| formula | space group | system | method | remark | calculated bandgap [eV] | lab value |
|---|---|---|---|---|---|---|
| MoPt2-type WPt2 (010) | - | d_slab = 9.9 Å | HSE06 hybrid DFT | - | 0.00 | - |
| monoclinic Ag2Al (110) | C2/c, no. 15 | d_slab = 8.2 Å | HSE06 hybrid DFT | - | 0.00 | - |
| tetragonal Co8Sn | I4/mmm, no. 139 | - | DFT (PBEsol) | - | 0.00 | - |
| tetragonal K3OBr | P4/mbm, no. 127 | - | HISS | - | 2.77 | - |
| HfTi3Pd2 | P4mm | - | HSE06 hybrid DFT | - | 0.00 | - |
| tetragonal BaMg2AuAg (100) | I4mm, no. 107 | d_slab = 4.5 Å | HSEsol | - | 0.00 | - |
| monoclinic Ru6Pt (100) | C2/m, no. 12 | d_slab = 13.3 Å | HSE06 hybrid DFT | - | 0.00 | - |
| Sb4O2S2TeSe | Cm | - | r2SCAN0 | - | 1.97 | - |
| tetragonal In2GaAlTe4 | I-42m, no. 121 | - | HISS | - | 0.34 | - |
| rhombohedral KAcSeTe (11-20) | R3m, no. 160 | d_slab = 4.6 Å | r2SCAN meta-GGA | - | 2.89 | - |
| IrF4 | Fdd2 | - | HSE06 hybrid DFT | doubtful | 1.66 | - |
| orthorhombic PdGeS3 | Cmc2_1, no. 36 | atomically thin sheet, N = 3 layers | rev-vdW-DF2 | - | 0.60 | - |
| rhombohedral CrZrCN | R3m, no. 160 | - | HSE12s | not the ground state | 0.00 | - |
| trigonal Ti2C (11-20) | P-3m1, no. 164 | d_slab = 9.1 Å | AM05 | - | 0.00 | - |
| Ti4NbGe3 | I4/mcm | (101) surface, 11.3 Å film | HSE12s | - | 0.00 | - |
| HfZrBiSb | - | (11-20) film, about 10 Å thick | HSE06 hybrid DFT | - | 0.00 | - |
| monoclinic NbPt2Pd6 (001) | C2/m, no. 12 | d_slab = 11.8 Å | HISS | - | 0.00 | - |
| orthorhombic CsBeF3 (100) | P2_12_12_1, no. 19 | d_slab = 7.2 Å | HSE06 hybrid DFT | - | 8.06 | - |
| orthorhombic Zr2PtSi2Ge | Pmn2_1, no. 31 | - | HSEsol | - | 0.00 | - |
| trigonal BaCa2MgSnSiO8 | P3, no. 143 | - | AM05 | - | 3.34 | - |
| rhombohedral SrMg2Ag2Sn2 | R-3m, no. 166 | - | HSE06 hybrid DFT | - | 0.00 | - |
| hexagonal Sc3ZnAl3Si2 (10-10) | P-62m, no. 189 | d_slab = 5.8 Å | r2SCAN meta-GGA | - | 0.00 | - |
| Mn2Pd4MgBi | C2/m | - | r2SCAN meta-GGA | - | 0.00 | - |
| monoclinic Ga3NAsSb (010) | Cm, no. 8 | d_slab = 5.7 Å | r2SCAN+SOC | - | 0.82 | - |
| orthorhombic AgGaS2 | Pmn2_1, no. 31 | - | HSE06 hybrid DFT | - | 0.76 | AgGaS2 (phase not stated): band gap = 2.7 eV (single crystal, approximate) |
| orthorhombic Ba2CuO2ClBr | Fmm2, no. 42 | - | DFT-LDA | - | 0.00 | - |
| orthorhombic Sc2Co2Zn (100) | Immm, no. 71 | d_slab = 5.9 Å | HSE06 hybrid DFT | - | 0.00 | - |
| TiPdIn | - | film, in (10-10) orientation,, approximately 8 Å thick | r2SCAN meta-GGA | - | 0.00 | - |
| Li2FeCoO4 | Imm2 | - | DFT (PBEsol) | - | 0.00 | - |
| orthorhombic Mg2GeO4 (010) | Pbam, no. 55 | d_slab = 13.5 Å | HISS | - | 6.16 | Mg2GeO4 (spinel, Fd-3m): optical gap = 5.1 eV (film, spectroscopic ellipsometry) |
| Ca4ZnAl | P4/mmm | (110) surface, 5.2 Å film | WC | - | 0.00 | - |
| rhombohedral Fe3Ga2 (11-20) | R-3m, no. 166 | d_slab = 6.1 Å | HSE12 | - | 0.00 | - |